Calculated properties

AlRh2W [P4/mmm], V_Rh^{0}, 32 atoms per supercell by r²SCAN => density of states within about 0.4 eV of the Fermi level 0.397 states/eV per atom
ordered Sn0.3Ge0.1Si0.6 [Cm], V_Si^{0} (site 6 of 6), 30-atom supercell, elemental reference states by SevenNet-l3i5 (machine-learned potential) => defect formation energy 0.63 eV
Ag3TeS3 [P2_1/m], V_S^{0} (site 1 of 3), 28 atoms per supercell by DFT-LDA => density of states within about 0.4 eV of the Fermi level 0.315 states/eV per atom
BiScSrBaO6 [R3] by GGA-PBEsol => mean electron mass 0.60 m_e
ScSr2SbO6 [P2_1/c] by HSE => shortest distance between two atoms 1.977 Å
Al4FeLa [Pmma], Cd_Al (next to 6 Al, 2 Fe and 4 La), substituted fraction x = 1/16 by r2SCAN+SOC => density of states within about 0.4 eV of the Fermi level 0.599 states/eV per atom
CoAu2AgIn [P3m1], (11-20) surface, 6.5 Å film by HSE (remark: doubtful: it includes the strain energy of another functional's geometry) => surface energy 0.80 J/m2
Al3NiPt2Ti3 [P-62m] by r²SCAN => energy of formation -0.86 eV/atom
SnAlCuSc [Pmmm] by HSE => volume 18.0 Å³/atom
Fe2NdSi2 [I4/mmm], (101) facet, 7.3 Å slab by PBEsol+U+SOC => net moment 0.98 μB/atom
Cu2O (cuprous oxide) [P4_32_12] by BEEF-vdW (remark: doubtful: it includes the strain energy of another functional's geometry) => energy of formation -0.28 eV/atom; vs measured: Cu2O (Pn-3m): formation enthalpy -169 kJ/mol (298 K)
InPtF6 [P-1], V_In^{0}, 32-atom supercell, elemental reference states by HSE (remark: doubtful: it includes the strain energy of another functional's geometry) => defect formation energy 3.61 eV
Ga4In3P6As [Cm], V_In^{0} (site 2 of 3), 28-atom supercell, elemental reference states by HSE (remark: doubtful: it includes the strain energy of another functional's geometry) => defect formation energy 5.19 eV
MnYCsBr6 [P312], (11-20) facet, 10.5 Å slab by EV93 => net moment 0.56 μB/atom
WAlO4 [C2/m], Re substituting for W, 1 in 6 by r2SCAN+D3(BJ)-ATM (remark: doubtful: it includes the strain energy of another functional's geometry) => substitution energy 1.90 eV
TiRuSi [Pnma], (100) surface, 6.0 Å film by MS0 => work function 4.30 eV
Ba4Zn2In [R-3m], (10-11) surface, 4.9 Å film by HSE => work function 2.08 eV
GaAgP2Se6 [C2] by rev-vdW-DF2 => theoretical band gap 0.29 eV; vs measured: GaAgP2Se6 (β, trigonal): band gap 1.91 eV
Cu2SrSe2 [P-3m1], (11-20) facet, 4.1 Å slab by HISS => theoretical band gap 2.47 eV
AlCo3Ti2 [Cmmm] by r2SCAN+rVV10 => net moment 0.33 μB/atom
Ga2CuLaMg [I-4m2], Au_Mg, substituted fraction x = 1/5 by HSE => substitution energy -0.75 eV
NaCl-type cerium monoxide, V_O^{0}, 32 atoms per supercell by HSE => density of states within about 0.4 eV of the Fermi level 0.499 states/eV per atom
zinc-blende MgSe [F-43m] by HSE => hole mass (harmonic mean over directions) 0.533 m_e
Tl3SbAs2Te6 [C2/m] by DFT-LDA (remark: doubtful: it includes the strain energy of another functional's geometry) => energy of mixing from TlAsTe2 and TlSbTe2 in the R-3m structure 4.855 meV/atom